Calculations on the etch step *Ir + *OH + HBr(g) → *Ir-Br + H2O(g) (HBr turning OH into H2O; once the site has reacted with 1 HBr) on adsorbate-free IrO2(110) (in-plane supercell area: 1.20 nm2) with r2SCAN+rVV10 yield a length of the new Ir-Br bond in the product of 2.41 Å. Calculations on the etch step (*N)(*O)2Si(OH) + H2O(g) → (*O)2Si(OH)2 + *NH (H2O breaking the Si-N back bond) on amorphous Si2N2O surface with 1.7 NH2/nm², 3.4 OH/nm² and 3.4 NH/nm² (four-coordinate Si site, Si-O = 1.62/1.63/1.63 Å and Si-N = 1.71 Å in the initial state, 1.71 Å bond dissociates, 1.18 nm² periodic cell) with HSE06-D3(BJ)//r2SCAN+rVV10 (remark: its edge-sharing tetrahedra may be unusually reactive; one patch of a glass that a learned potential made; one site of one small amorphous model; the surface is metastable, as it has a lower form) yield a calculated gap of the thin slab with its surface states (with the products adsorbed) of 5.11 eV. Calculations on a non-defective Ga–O bond near the interface of amorphous SiO2 on the β-Ga2O3(-201) surface (0.0 Å into the β-Ga2O3 from interface 1, total charge 0, reaction: Ga-O + HCl → Ga-Cl + H-O) with HISS + transition-state theory with a kT/h prefactor (remark: one path at one site in one model; the bonds that change differ from those named; not checked against measurements) yield a log10 of the zero-point-corrected forward rate per second (at 125 °C) of -4.8, a log10 of the zero-point-corrected forward rate per second (at 400 °C) of 2.7, a log10 of the zero-point-corrected reverse rate per second (at 125 °C) of -6.8 and a log10 of the zero-point-corrected reverse rate per second (at 400 °C) of 1.5. Calculations on a C atom (bonded to H, 2 C and Hf; one of 10 alike) of intact adsorbed HfCp2Cl2 on pristine cobalt (0001) substrate (surface concentration Γ = 1.19 nm⁻²) with r2SCAN+rVV10 yield a bond length C-H of 1.08 Å, a shortest bond length C-C of 1.41 Å, a longest bond length C-C of 1.42 Å, a bond length C-Hf of 2.54 Å and a height above the adsorbate-free surface's top heavy atom of 4.0 Å.